Computed values

Crystal  Space group  Theory  Remark  Formation energy [eV per atom]
monoclinic Al2Ga2Sr  C2/m, monoclinic  GGA-PBE  -  -0.37
rhombohedral CNNbTi  R3m, rhombohedral  GGA-PBE  -  -1.10
tetragonal AlPtRuTi  P4mm, tetragonal  TPSS  -  -0.87
tetragonal ordered Cd0.2Zn0.8Se  I-4m2, tetragonal  GGA-PBE  -  -0.68
trigonal HfO8Si3  P3m1, trigonal  MACE-MPA-0 (machine-learned potential)  -  -3.03
FePdB2  Pmc21  DFT-LDA  -  -0.23
orthorhombic CaO6PbTi2  Pmm2, orthorhombic  GGA-PBE  doubtful: it includes the strain energy of another functional's geometry  -2.69
tetragonal Co9LuSi4  I4/mcm, tetragonal  GGA-PBE  -  -0.48
rhombohedral C3Si3Sn2Ta2  R3m, rhombohedral  r2SCAN meta-GGA  doubtful: it includes the strain energy of another functional's geometry  0.52
tetragonal ordered Cd0.2Mg0.8Se  I-4m2, tetragonal  PET-OMAD-S (machine-learned potential)  -  -1.08
cubic AuBe  P213, cubic  TPSS  -  -0.14
Ti3PtPd2Ge3  Amm2  r2SCAN meta-GGA  doubtful: it includes the strain energy of another functional's geometry  -0.75
rhombohedral AlN5Sc2Y2  R3m, rhombohedral  PET-OMat-S (machine-learned potential)  -  -1.63
monoclinic ordered In0.8Al0.2P0.2As0.8  Cm, monoclinic  GGA-PBEsol  -  -0.24
TiSiC2  P63mc  PET-OMat-S (machine-learned potential)  -  -0.08
monoclinic ordered In0.5Al1.5NP  Pm, monoclinic  PET-OMat-S (machine-learned potential)  -  -0.59